Formula  Space group  Theory  Bulk modulus [GPa]
MgHg2Se3  Imm2  r2SCAN+rVV10  52
ScZnIn  F-43m  DFT-r2SCAN  74